beta-Si3N4 (P63/m), C on Si's site next to P on Si's site, charge 0, spin 1/2, about C1 symmetry, nucleus: P with 4 N at 1.54 to 1.69 Å, part of the defect, 3.36 Å from the atom with the most spin; r2SCAN on HSE06 geometries (remark: the isotropic part lacks core polarization); isotropic ³¹P hyperfine coupling a: 6.28 MHz; axial ³¹P hyperfine coupling b (A∥ = a + 2b): -1.08 MHz
cubic GaP, Ga monovacancy (V_Ga), charge -2, spin 1/2, about C3v symmetry, nucleus: P with 3 Ga at 2.32 to 2.34 Å, 3.64 Å from the atom with the most spin, mean of 3 alike; DD-PBE0 on HSE06 geometries (remark: the isotropic part lacks core polarization); isotropic ³¹P hyperfine coupling a: 64.0 MHz; axial ³¹P hyperfine coupling b (A∥ = a + 2b): 12.1 MHz
cubic InP (#216), vacancy–vacancy complex (V_P–V_In), charge +1, spin 1/2, about Cs symmetry, nucleus: P with 4 In at 2.55 to 2.57 Å, 4.07 Å from the atom with the most spin; PBEsol on HSE06 geometries (remark: the isotropic part lacks core polarization; in a test radical the isotropic part was over 25% off the all-electron value); isotropic ³¹P hyperfine coupling a: 24.1 MHz; axial ³¹P hyperfine coupling b (A∥ = a + 2b): 17.1 MHz
w-AlN, P atom occupying an Al lattice site (P_Al), charge -1, spin 1/2, about Cs symmetry, nucleus: P with 2 N at 1.77 Å, part of the defect and with the most spin; r2SCAN on HSE06 geometries (remark: this charge is never the stable one; the isotropic part lacks core polarization); isotropic ³¹P hyperfine coupling a: 578 MHz; axial ³¹P hyperfine coupling b (A∥ = a + 2b): 220 MHz